DFT results

compound  symmetry  theory  remark  result
ScBi2SrO6  R3  r²SCAN  -  size of the Sc NMR quadrupolar coupling CQ 8.69 MHz; highest-frequency Sc NQR line 1.86 MHz
SnEu  Cmcm  r²SCAN  metallic, and in good metals electrons carry most of the heat  Pugh ratio (K/G) 1.62; vl 3.24 km s⁻¹; sound velocity vT (shear mode) 1.88 km s⁻¹; average sound velocity 2.09 km s⁻¹; Debye temp. 196 K; κL,min 0.38 W m-1 K-1
PbTa4O11  R32  r²SCAN  -  in-plane electron effective mass m*ab 2.0 m₀; electron effective mass along the c axis 2.7 m₀
PuSr2KO6  P21/c  r²SCAN+U  -  μ0M 0.071 T